Calculations on the aqueous oxidation of the Ge-Si bond of Ge(SiH3)(OH)2-SiH3 (a cluster model of SiGe) by H2O2 (6 further explicit waters, etchant at 1 mol/L, multistep oxidation) with ωB97M-V/SMD//B3LYP-D4 (remark: this method missed its lab check; in ωB97M-V/SMD it lies below a neighboring minimum, so is no barrier from that side) yield a Gibbs energy of the first transition state relative to the separated reactants (Si-O forms and 2 H transfers, 25 °C) of 76.6 kJ/mol and a Gibbs energy of the second transition state relative to the separated reactants (H transfer, 25 °C) of 78.2 kJ/mol. With r2SCAN-D4/SMD//B3LYP-D4, we obtain for the aqueous reaction SiF<sub>3</sub>-N(SiH<sub>3</sub>)<sub>2</sub> + OH⁻ (Si–N scission, SiN_x cluster model) (1 M etchant, no further explicit water, associative path) (remark: this method missed its lab check; no saddle was found, so a constrained structure stands in for it; with so few waters the separated reactants lie too high, so the etchant seems too reactive) a Gibbs energy of the first transition state relative to the separated reactants (Si-O forms, 25 °C) of 20.8 kJ/mol.